Crystal & Space group & Theory & Result \\
\hline
MgSn2Sb2 & I41/amd & r²SCAN+rVV10 & V/N 34.5 Å3/atom \\
Hf1 Mn1 Sc2 Se6 & R3 & r²SCAN+rVV10 & ρ 5.60 g cm⁻³; energy above the lowest-energy combination of other phases 9 meV atom⁻¹; cohesive energy 5.11 eV per atom \\